Computed values

1. substitutional K on the Nb site in amorphous NbN, avg. over sites: r2SCAN (remark: not checked against measurements; a learned potential made the glass) formation energy of the substitutional atom, bulk K and Nb references 3.60 eV
2. reaction Rh(acac)(cod)* → Rh(cod)* + acac* on Rh(211) precovered with 5.6 Al per nm², 1.78 nm² cell, acac: acetylacetonate, cod: 1,5-cyclooctadiene: RPBE//rev-vdW-DF2 (remark: the clean surface was searched harder than the layer; no saddle was found on the path) adsorbate-induced change in the proposed pathway's maximum energy with respect to the clean surface (gas reference) -0.49 eV
3. Zn/Hf co-substituted AlN in the layered hexagonal phase, kept flat, with cation-site fractions of 8.33% and 8.33%, respectively, εxx = εyy = -1% referred to the wurtzite phase's (0001) plane, one SQS realization, Al₄₀Zn₄Hf₄N₄₈: r2SCAN+rVV10 effective CN of Al 3.3, mean interatomic distance from Al to its bonded neighbors 1.808 Å, effective CN of Zn 3.2, mean interatomic distance from Zn to its bonded neighbors 1.908 Å, effective CN of Hf 4.1, mean interatomic distance from Hf to its bonded neighbors 1.993 Å
4. (0001)-oriented wurtzite Al₀.₈₆Sc₀.₁₄N between short-circuited nitrogen-terminated VN(111) electrodes, 8 cation layers, ordered alloy whose minority cations form zigzag chains, rocksalt VN pseudomorphic to the film, single ferroelectric domain, abrupt junctions: PBEsol on r2SCAN+rVV10 geometries (remark: the same calculation in HSE06 missed its lab check; an electrode reconstructed) Schottky barrier for electrons ΦBn (P away from the contact) 2.40 eV, φBn at the interface where P points from the film into the electrode 2.53 eV, Schottky barrier for holes ΦBp (P away from the contact) 0.99 eV, hole barrier Φh at the interface with positive bound polarization charge 0.86 eV
5. Cl monomer on bare NiAl(110): transition-state theory on RPBE with r2SCAN+rVV10's prefactor (remark: the same calculation in r2SCAN+rVV10 missed its lab check on barriers; only a scale, as the barrier is under 3 kT) hopping rate per path in the easiest direction at 25 °C 4.3e+11 s⁻¹, hopping rate per path in the easiest direction at 100 °C 6.1e+11 s⁻¹, hopping rate per path in the easiest direction at 250 °C 9.2e+11 s⁻¹, hopping rate per path in the easiest direction at 400 °C 1.1e+12 s⁻¹
6. amorphous InGaZnO4 with 6.9 OH per nm², Cl atom (in Cl2Zr; bonded to Zr) of the adsorbed product of the step O-H* + O-ZrCl3* → (O)2ZrCl2* + HCl (earlier: ZrCl4 binds at O-H and loses Cl as HCl), coverage 0.86 per nm²: HSE06 ΔSCF on r2SCAN+rVV10 geometries (remark: its lab check passed, but had no case like this; one small patch, and a learned potential made the glass; the surface is metastable, as it has a lower form; the product may have lower forms) BE(Cl 2p3/2) relative to E_vac of the surface prior to adsorption (single-line experimental calibration) 202.69 eV
7. TaIr [Pmma, no. 51], (111)-oriented single crystal, current in the (111) plane at 90° to [011̄], completely diffuse boundary scattering at the surfaces: PBEsol + a Boltzmann size-effect model (remark: not checked against measurements; its bulk resistivity comes from a calculation that missed its lab check; the lattice has imaginary phonons at 295 K in one or more functionals) 295 K resistivity of a square nanowire, 5 nm × 5 nm cross-section 65.8 micro-ohm cm, 295 K resistivity of a square nanowire, 10 nm × 10 nm cross-section 55.1 micro-ohm cm, 295 K resistivity of a square nanowire, 20 nm × 20 nm cross-section 49.7 micro-ohm cm
8. Ta substituting for Al at the Σ5 (310)[001] symmetric tilt grain boundary in θ-CuAl2, one solute atom per 0.91 nm²: RPBE (remark: not checked against measurements) impurity segregation energy at the most favourable site with respect to a substitutional lattice site in bulk CuAl₂ (negative = exothermic) -0.30 eV
9. wurtzite GaN [P6₃mc, no. 186], (Sc_Ga + Li_Ga) complex, charge 0, spin 1, about Cs symmetry, nucleus: Ga with 4 N at 1.93 to 1.95 Å, 1.95 Å from the atom with the most spin, mean of 2 alike: PBEsol on HSE06 geometries (remark: the isotropic part lacks core polarization) A_iso(⁶⁹Ga) -36.9 MHz, dipolar hyperfine coupling T(⁶⁹Ga) (A∥ = A_iso + 2T) 1.10 MHz
10. β-Si₃N₄(0001) with NH₂ and NH coverages of 6.0 and 6.0 nm⁻², band of the bend of NH bonded to two Si (mixed with the antisymmetric Si-N stretch of NH bonded to two Si; the higher in wavenumber of 2 such; one mode per cell) at the reacting site before the step N-H* + N-HfCl3* → (N)2HfCl2* + HCl (earlier: HfCl4 binds at N-H and loses Cl as HCl), A_cell = 1.5 nm²: rev-vdW-DF2 (remark: not checked against measurements) per-cell infrared absorption intensity for light polarized normal to the surface 5.7 km/mol
11. a-In-Ga-O (cation ratio In:Ga = 1:5), Ga atom (bonded to 5 O; to 4 O without the defect; 3.68 Å from the defect) at an O vacancy holding one H (charge +1; as H on metal; the missing O was bonded to 3 Ga; nearest metals Ga at 1.8 Å, Ga at 2.0 Å, Ga at 2.1 Å, Ga at 3.1 Å and Ga at 3.6 Å): r2SCAN (remark: such values missed their lab check; a learned potential made the glass) ⁷¹Ga NMR quadrupolar coupling parameter C_Q 28.7 MHz, EFG tensor asymmetry 0.71
12. bare amorphous Al2O3, etch step *AlBr + HBr(g) → *AlBr-Br + H (on 1 Br) (HBr splitting its H-Br bond; once the site has reacted with 1 HBr), at a site with one Al that starts bonded to O at 1.71, O at 1.79, O at 1.82 and Br at 2.27 Å, 1.11 nm² cell: HSE06-D3(BJ)//r2SCAN+rVV10 (remark: one patch of a glass that a learned potential made) computed thin-slab energy gap before the reaction step, taking surface states into account 4.83 eV, E_HOMO − E_vac of the slab before reaction -7.75 eV, position of the slab's lowest empty level prior to reaction, with the vacuum level set to zero -2.92 eV, computed transition-state bandgap of the thin slab with surface states 4.95 eV